| formula | space group | functional | remark | K_0 [GPa] |
|---|---|---|---|---|
| hexagonal InCoS2 | P6_3/mmc, no. 194 | MACE-MPA-0 (machine-learned potential) | - | 45 |
| cubic Cs2NpBr6 | Fm-3m, no. 225 | r2SCAN meta-GGA | not the ground state; doubtful | 11 |
| orthorhombic AgSbS | Pnma, no. 62 | DFT (PBEsol) | - | 51 |
| orthorhombic Ba3Sr3Zn2CdGe3 | Imm2, no. 44 | PET-OMAD-S (machine-learned potential) | - | 31 |
| cubic HgCu7 | Fm-3m, no. 225 | MACE-MPA-0 (machine-learned potential) | - | 119 |
| tetragonal Sc3Pt2Ag | P4/mmm, no. 123 | DFT (PBEsol) | - | 123 |
| orthorhombic In2Al3As3Sb2 | Imm2, no. 44 | DFT (PBEsol) | - | 58 |
| orthorhombic Ag7In | Pmmm, no. 47 | PET-OMAD-S (machine-learned potential) | - | 105 |